First-principles data

Within DFT-r2SCAN, rhombohedral Li2Mg(CO3)2 (#148) is found to have an average volume per atom of 9 Å³/atom. Within r²SCAN+D4, monoclinic LuBiO2Se (#11) is found to have a total magnetic moment per atom of 0.0 μB per atom. Within r²SCAN+rVV10, orthorhombic KLiY2Se4 (#63) is found to have a theoretical band gap Eg of 1.9 eV. Within r²SCAN+rVV10, monoclinic Na3LuBr6 (#14) is found to have a theoretical band gap Eg of 5.0 eV.